Computed values

A surface Ta atom (bonded to 5 N, and to F of the adsorbate; 0.5 Å below the adsorbate-free surface's top heavy atom) beside reacted CH3F (split into CH3 (on Ta) and F (on Ta)) on distorted cubic TaN(100) without adsorbates (adsorbed at a surface density of 0.65 × 10¹⁴ per cm²) was studied in r2SCAN+rVV10 (remark: the thin slab distorts; the surface is metastable, as it has a lower form; other products may be lower), where its min. Ta-N bond distance equals 2.14 Å, its longest Ta–N bond equals 2.29 Å and its Ta–F(ads) bond length equals 1.91 Å.